Computed values

r²SCAN run on intermetallic Zr2IrRh3 (#166) finished: density of states within about 0.2 eV of the Fermi energy = 0.980 states/eV per atom
HSE run on intermetallic Mg4Pt2Ag (#166), -2.4% biaxial (0001) strain at constant perpendicular cell length finished: density of states within about 0.2 eV of the Fermi energy = 0.278 states/eV per atom
AM05 run on PtPdSi2 (P21/m), +2.4% biaxial strain in the (010) plane finished: density of states within about 0.2 eV of the Fermi energy = 0.271 states/eV per atom
vdW-DF-C09 run on Cu2MnF6 (C2/m) finished: density of states within about 0.2 eV of the Fermi energy = 0.366 states/eV per atom, near-EF spin polarization = 99.98 %, largest atomic spin magnetic moment = 3.566 μ_B
MS-B86bl run on intermetallic Y3CoZn2 (#123) (remark: doubtful) finished: density of states within about 0.2 eV of the Fermi energy = 0.698 states/eV per atom
HSE12s run on RhPd3 (C2/m) finished: density of states within about 0.2 eV of the Fermi energy = 1.073 states/eV per atom, mean Fermi velocity ⟨vF⟩ = 3.201 10⁵ m/s
BEEF-vdW run on intermetallic NiAgGa4 (#123), ε_[001] = -3%, uniaxial finished: density of states within about 0.2 eV of the Fermi energy = 0.396 states/eV per atom, uniaxial stress (+ tensile, − compressive) = -1.294 GPa
HSE run on manganese rhodium cobalt silicide MnRhCoSi (#216) finished: density of states within about 0.2 eV of the Fermi energy = 0.215 states/eV per atom, near-EF spin polarization = 61.88 %, largest atomic spin magnetic moment = 3.768 μ_B
SCAN run on TaBAsO (P4/nmm) finished: density of states within about 0.2 eV of the Fermi energy = 0.451 states/eV per atom
mBEEF run on intermetallic Ta2MoGa2 (#127) finished: density of states within about 0.2 eV of the Fermi energy = 0.289 states/eV per atom
SOGGA run on manganese titanium sulfide Mn2TiS4 (#8) finished: density of states within about 0.2 eV of the Fermi energy = 0.641 states/eV per atom, near-EF spin polarization = -3.89 %, largest atomic spin magnetic moment = 3.980 μ_B
v2-sregTM run on lanthanum bismuth sulfide LaBiS (#129) (remark: doubtful: the k-mesh, or the interpolation on it, may be too coarse) finished: density of states within about 0.2 eV of the Fermi energy = 0.085 states/eV per atom
GGA-PBEsol run on magnesium oxide MgO4 (#10) (remark: doubtful: a missing or small moment may come from starting with too little spin, or none) finished: density of states within about 0.2 eV of the Fermi energy = 0.451 states/eV per atom
GGA-PBEsol run on Zr4TiSe5 (C2/m) finished: density of states within about 0.2 eV of the Fermi energy = 0.536 states/eV per atom
r²SCAN run on intermetallic Cr5Co (#65), with the lattice vectors of V5Co (remark: doubtful) finished: density of states within about 0.2 eV of the Fermi energy = 0.754 states/eV per atom, near-EF spin polarization = 23.89 %, largest atomic spin magnetic moment = 2.276 μ_B
rSCAN run on intermetallic Zr2CrAg (#123), (001)-plane biaxial strain: +2% finished: density of states within about 0.2 eV of the Fermi energy = 0.945 states/eV per atom, mean Fermi velocity ⟨vF⟩ = 3.224 10⁵ m/s
r²SCAN run on rhombohedral MoB2 finished: density of states within about 0.2 eV of the Fermi energy = 0.298 states/eV per atom
OFR2 run on intermetallic NiPt3 (#123) (remark: not the ground state) finished: density of states within about 0.2 eV of the Fermi energy = 1.209 states/eV per atom, mean Fermi velocity ⟨vF⟩ = 3.673 10⁵ m/s, near-EF spin polarization = -13.36 %, largest atomic spin magnetic moment = 0.891 μ_B
PBEsol+SOC run on intermetallic Sc2RuNi (#123) finished: density of states within about 0.2 eV of the Fermi energy = 0.374 states/eV per atom
SG4 run on Ba2ZnPBi (#36), with the lattice vectors of Ba2ZnAsBi finished: density of states within about 0.2 eV of the Fermi energy = 0.283 states/eV per atom
r²SCAN run on intermetallic PdCoSn (#129) (remark: doubtful: this method may have relaxed the cell to another structure than the given one) finished: density of states within about 0.2 eV of the Fermi energy = 0.612 states/eV per atom, near-EF spin polarization = -32.28 %, largest atomic spin magnetic moment = 1.971 μ_B
OFR2 run on scandium titanium phosphide ScTiP2 (#123) finished: density of states within about 0.2 eV of the Fermi energy = 0.487 states/eV per atom, mean Fermi velocity ⟨vF⟩ = 4.790 10⁵ m/s
GGA-PBEsol run on Rh2Pt3 (R-3m) finished: density of states within about 0.2 eV of the Fermi energy = 1.621 states/eV per atom
N12 run on CdSn3S3Te (R3m), on the lattice of CdZn3S3Te finished: density of states within about 0.2 eV of the Fermi energy = 0.521 states/eV per atom
LDA run on intermetallic Pd3Sn (#225), with the lattice vectors of Ni3Sn finished: density of states within about 0.2 eV of the Fermi energy = 0.310 states/eV per atom, mean Fermi velocity ⟨vF⟩ = 10.42 10⁵ m/s
optB86b-vdW run on intermetallic Mg3Pd4Ga2 (#164), (0001)-plane biaxial strain: +2.4% finished: density of states within about 0.2 eV of the Fermi energy = 0.370 states/eV per atom
OFR2 run on L11 CuPt, +1.6% biaxial (10-10) strain at constant perpendicular cell length finished: density of states within about 0.2 eV of the Fermi energy = 0.440 states/eV per atom, mean Fermi velocity ⟨vF⟩ = 7.239 10⁵ m/s, strain energy Es = 9.554 meV/atom, mean in-plane stress σ∥ (positive = tensile) = 7.314 GPa
rev-vdW-DF2 run on tetragonal Mo2B (#140) finished: density of states within about 0.2 eV of the Fermi energy = 0.702 states/eV per atom
LDA run on Hg3Sn2Se2Te3 (#44) finished: density of states within about 0.2 eV of the Fermi energy = 0.279 states/eV per atom
GGA-PBEsol run on ZrNb2Ti3Ge2Si (Amm2), -2.4% biaxial strain in the (010) plane finished: density of states within about 0.2 eV of the Fermi energy = 0.392 states/eV per atom, strain energy Es = 18.92 meV/atom, mean in-plane stress σ∥ (positive = tensile) = -7.885 GPa
r²SCAN run on intermetallic Co2Sn3 (#164) finished: density of states within about 0.2 eV of the Fermi energy = 0.454 states/eV per atom
rSCAN run on strontium iridium platinum silicide Sr2IrPtSi2 (#115), strained +1.8% in shear between [100] and [001] finished: density of states within about 0.2 eV of the Fermi energy = 0.303 states/eV per atom